Simulation summary

When a single Mo-for-Ni substitution 4.2 Å under the mixed Al–Ni termination of NiAl(110) is calculated with BEEF-vdW on rescaled rev-vdW-DF2 geometries (remark: the same calculation in rev-vdW-DF2 missed its lab check on pure metals), the Mo-on-Ni substitutional formation energy E_form with chemical potentials from the elemental solids (Ni ferromagnetic) is 1.66 eV. We ran rev-vdW-DF2 on Cl in place of one Si atom 0.3 Å below the Si-terminated C49-TiSi2(021) surface (axes a < c < b, Cl relaxes off the site) (remark: this method missed its lab check on pure metals; the real surface would probably be partly covered by its own adatoms) and found that its energy to replace one silicon atom with chlorine, referred to gaseous HCl less half a molecule of H2 and to solid silicon is -0.86 eV and its segregation energy relative to the equivalent site 5.1 Å below the surface (negative if this site is favored) is -3.37 eV. We ran rev-vdW-DF2 on Sn in place of one Ru atom 2.1 Å below the Ru(0001) surface (remark: this method missed its lab check on pure metals) and found that its substitutional defect formation energy with chemical potentials from solid α-Sn and solid Ru is 0.84 eV and its segregation energy relative to the equivalent site 4.2 Å below the surface (negative if this site is favored) is 0.02 eV. We ran RPBE on rescaled rev-vdW-DF2 geometries on a single Ag-for-Sc substitution 2.6 Å under the mixed Al–Sc termination of Al3Sc(111) (remark: the same calculation in rev-vdW-DF2 missed its lab check on pure metals) and found that its formation energy of substitutional Ag on the Sc site (referenced to the elemental solids) is 1.96 eV and its segregation energy relative to the equivalent site 4.9 Å below the surface (negative if this site is favored) is -0.58 eV. We ran r²SCAN+rVV10 on rescaled rev-vdW-DF2 geometries on In in place of one Co atom 2.1 Å below the Al/Co-terminated CoAl(110) surface (remark: the same calculation in rev-vdW-DF2 missed its lab check on pure metals; the slab may have a lower magnetic state; metastable, as a structure with a displaced host atom lies over 1 eV lower) and found that its incorporation energy of In in place of Co (In supplied by gaseous InH3 minus 3/2 H2, removed atom added to the ferromagnetic Co crystal) is 0.52 eV and its segregation energy relative to the equivalent site 4.1 Å below the surface (negative if this site is favored) is -1.17 eV. We ran RPBE on rescaled rev-vdW-DF2 geometries on the (100) face of copper with one antimony atom incorporated substitutionally in its first atomic layer (remark: the same calculation in rev-vdW-DF2 missed its lab check on pure metals) and found that its substitution energy of Sb for Cu (Sb referenced to gas-phase SbH3 minus 3/2 H2, Cu to solid Cu) is -1.89 eV and its segregation energy relative to the equivalent site 5.4 Å below the surface (negative if this site is favored) is -1.38 eV. We ran RPBE on rescaled rev-vdW-DF2 geometries on a single Si_Al defect 4.7 Å beneath the Al-terminated (001) surface of θ-CuAl2 (remark: the same calculation in rev-vdW-DF2 missed its lab check on pure metals) and found that its formation energy of substitutional Si on the Al site (referenced to the elemental solids) is 0.54 eV. We ran r²SCAN+rVV10 on rescaled rev-vdW-DF2 geometries on a single Ti-for-Si substitution 4.9 Å under the mixed Ni–Si termination of NiSi(111) (unit cell with b < a < c) (remark: the same calculation in rev-vdW-DF2 missed its lab check on pure metals) and found that its formation energy of substitutional Ti on the Si site (referenced to the elemental solids) is 0.51 eV.